tetragonal ordered BaTe$_{0.5}$Se$_{0.5}$ (P4/mmm); HSE06; V/N: 34.6 Å3/atom
tetragonal Al$_2$Ag$_5$ (I4/mmm), (110) face, 6.5 Å film; PBEsol (remark: doubtful); electronic density of states near the Fermi level (within about 0.2 eV): 0.293 states/eV per atom